Computed values

compound	space group	case	method	remark	result
splitting of surface-bound SiCl2 into adsorbed SiCl and one chlorine adatom on the silicon-terminated (110) face of Mo3Si precovered with 14.8 nitrogen atoms per square nanometer	-	slab area 1.35 × 10⁻¹⁴ cm² per cell	harmonic transition-state theory on rev-vdW-DF2	this method missed its lab check on clean surfaces' barriers; the layer has a lower arrangement that the search missed; the surface itself rearranges; may include a further rebuilding of the surface; any barrier to entering the layer is left out	log10 of the reactive uptake coefficient at 300 °C, excluding site blocking by the layer 0.0
isolated Ti adatom on Pd(111) at an A step (square microfacet)	-	-	DFT (PBEsol)	the adatom is metastable, as it's lower once it enters or rearranges the surface	d(Pd)_min at the bottom of the step 2.35 Å; Bader net atomic charge at the bottom of the step 1.35 e; absolute Hirshfeld spin moment at the foot of the step 0.00 Bohr magnetons
adsorbate-free TiN(100)	-	one impact of a neutral 25 eV F atom, incident along the normal, aimed at a point 0.1 Å from the highest Ti atom, on a line that passes 0.10 Å from Ti 0.2 Å below the top and 0.10 Å from N 2.2 Å below the top, slab at 0 K	r²SCAN molecular dynamics	not checked against measurements; one trajectory, not a mean	number of slab bonds that remain broken 0.00
wurtzite GaN	P63mc	Al on Ga's site next to Ca on Ga's site, charge 0, spin 1/2, about C1 symmetry, nucleus: Al with 4 N at 1.84 to 1.91 Å, part of the defect, 5.34 Å from the atom with the most spin	DD-PBE0 on HSE06 geometries	-	²⁷Al CQ -3.79 MHz; spin density integrated over the atom's Voronoi cell 0.000 electrons
α-cristobalite SiO2(101) with 4.9 single silanols per nm²	-	band of the Hf-O stretch of OH bonded to Hf (mixed with the motion of the slab's own bonds; the highest in wavenumber of 3 such; one mode per cell) at the reacting site before the step Hf-O-H* + ZnEt2 → Hf-O-ZnEt* + C2H6 (earlier: HfCl4 binds at O-H and loses Cl as HCl, then H2O replaces the grafted group's Cl with OH, releasing HCl (three times)), 1.6 nm² cell	DFT (PBEsol)	not checked against measurements; less sure, as it couples to atoms that were held; rough, from few k-points	IIR per cell (in-plane, x + y) 96 km/mol
formation of Mo(NH3)(PF3)4* and PF3* from Mo(NH3)(PF3)5* on the Mo/N-terminated (001) facet of β-phase Mo2N	-	-	rev-vdW-DF2	this method puts whole depositions too far uphill	ΔrE for separately adsorbed species -1.77 eV
AlAs	F-43m	recoiling As atom, bonded to 4 Al, 144-atom cell at 0 K, kicked along [-0.2 -1 -0.57], 29° from pointing at a bonded neighbour, on a line that passes 1.2 Å from the Al atom 2.1 Å ahead, one trajectory after a recoil of 29.7 eV	PBEsol on r²SCAN geometries	not checked against measurements	stored energy of the relaxed damage 9.51 eV
the reaction H2O* → OH* + H* on Mo(321) precovered with 2.7 CH2CHCH2 per nm²	-	1.11 nm² cell	harmonic transition-state theory on optB88-vdW//rev-vdW-DF2	the same calculation in rev-vdW-DF2 missed its lab check on clean surfaces' barriers; any barrier to entering the layer is left out	log10 of the reactive uptake coefficient at 300 °C, excluding site blocking by the layer -0.1